First-principles data

| Crystal | Symmetry | Case | Method | Remark | Deformation enthalpy at 9.4% elongation [meV/atom] | Deformation enthalpy at 10% elongation [meV/atom] | Deformation enthalpy at 12.5% elongation [meV/atom] | Deformation enthalpy at 15% elongation [meV/atom] | Deformation enthalpy at 17.5% elongation [meV/atom] | Deformation enthalpy at 20% elongation [meV/atom] |
|---|---|---|---|---|---|---|---|---|---|---|
| CoSi2 (cobalt disilicide) | Fm-3m, No. 225 | fluorite structure, [111] tension superimposed on a constant hydrostatic tension of 2 GPa, other stress components relaxed, stress and strain relative to the hydrostatic state | r2SCAN | the structure may change to another form before the highest stress | 61.4 | 67.1 | 93.2 | 127.6 | 169.4 | 217.5 |